First-principles data

Formula  System  Theory  Remark  N(E) within ~0.2 eV of E_F [states/eV per atom]  Spin polarisation of the electronic states near the Fermi level [%]  Highest spin moment of any atom [μ_B]
MnTiBa2Se6  thin (10-10)-oriented layer, with a thickness of about 12 Å  LDA  not the ground state  0.315  -5.26  2.548